At the DFT (r2SCAN) level, an O atom (bonded to 1 In and 2 Ga; 2.44 Å from the defect) at an O vacancy (charge 0; the missing O was bonded to 3 Ga; nearest metals Ga at 1.5 Å, In at 2.2 Å, Ga at 2.8 Å, Ga at 2.9 Å and Ga at 3.4 Å) in a-InGaO (In:Ga = 1:2) (remark: such values missed their lab check; a learned potential made the glass) shows a ¹⁷O C_Q of -5.91 MHz and an asymmetry η_Q of the quadrupole coupling tensor of 0.36.
According to optB88-vdW//rev-vdW-DF2, ZrI3* → ZrI2* + I* on D0₂₃-ZrAl3(110), Al-terminated (remark: the same calculation in rev-vdW-DF2 missed its lab check) has a forward barrier E_a,fwd, referenced to the adsorbed reactant of 0.21 eV.
According to r2SCAN+rVV10, the band of the antisymmetric Si-O stretch of OH bonded to Si (mixed with the bend of OH bonded to Si; one mode per cell) at the reacting site before the step O-H* + HfCl4 → O-HfCl3* + HCl on amorphous SiO2 surface with 4.1 OH groups per nm² (lateral cell size 1.5 nm²) (remark: not checked against measurements; one small patch, and a learned potential made the glass) has an infrared band strength per cell for out-of-plane polarisation of 16 km/mol.
At the hybrid DFT (HSE06) level, a N vacancy paired with a Sc dopant on an Al site in wurtzite AlN in P63mc, hexagonal (charge +2, spin 1/2, about Cs symmetry, nucleus: Sc with 3 N at 2.01 to 2.06 Å, part of the defect and with the most spin) (remark: transition-metal guests' couplings missed their lab check) shows a ⁴⁵Sc principal hyperfine coupling constant (smallest in magnitude) of 165 MHz, an intermediate-magnitude principal value of the ⁴⁵Sc hyperfine tensor of 167 MHz, a principal ⁴⁵Sc hyperfine coupling constant (largest in magnitude) of 241 MHz and a core spin-polarisation part of the isotropic HFCC of scandium-45 of -11.3 MHz.
According to rev-vdW-DF2, CH adsorbed on Ni-terminated δ-Ni2Si(100) (axes b < a < c) precovered with 13.4 Si per nm² (1.05 nm² cell) (remark: this method missed its lab check on clean surfaces) has an E_form using CH4 gas and H2 gas as references of 0.71 eV and a change in adsorbate binding energy from the clean surface (positive = weakened, negative = strengthened) of -0.84 eV.
According to DFT (r2SCAN), the symmetric Σ17 (530)[001] tilt boundary in bcc Mo with Ag atoms at the interface (substitutional (Mo replaced), solute loading 3.46 atoms per nm²) has a nearest-neighbour Ag–Mo spacing (minimum) of 2.77 Å, a minimum Ag-Ag distance of 3.15 Å, a Bader charge on the silver solute of -0.47 e and a normal expansion relative to the clean grain boundary of 0.07 Å.
According to r2SCAN+rVV10, the Pt(111)/wz-Al0.67Sc0.33N(0001)/Pt(111) heterostructure under short-circuit conditions (8 cation planes thick, ordered alloy with zigzag chains of the rarer cation, fcc Pt strained to fit the film, abrupt single-domain model, with Hf in place of all the outermost cations at its top interface, polarized away from the top interface, at the interface that the polarization points toward) (remark: not checked against measurements) has an areal number density of film Al to electrode Pt contacts of 14.5 per nm², a d_min(Al_film–Pt_electrode) of 2.52 Å, an avg. contact length, film Al to electrode Pt of 2.77 Å, an areal number density of film Sc to electrode Pt contacts of 14.5 per nm², a d_min(Sc_film–Pt_electrode) of 2.67 Å and an avg. contact length, film Sc to electrode Pt of 3.15 Å.
According to DFT (r2SCAN), an O atom (neighbours Ga at 1.87 Å (which has 4 O), Ga at 1.93 Å (6 O), Ga at 1.94 Å (3 O); 2.72 Å from the defect) at an O vacancy with one H 3.0 Å away (charge -1; as H on metal; the missing O was bonded to 3 Ga; the metals nearest to the vacant site are Ga at 1.5 Å, Ga at 1.8 Å, Ga at 2.3 Å, Ga at 3.2 Å and Ga at 3.5 Å) in Ga2O3 (amorphous) (remark: such values missed their lab check; a learned potential made the glass; metals trap two of the electrons) has a ¹⁷O C_Q of 6.41 MHz and an asymmetry η_Q of the quadrupole coupling tensor of 0.28.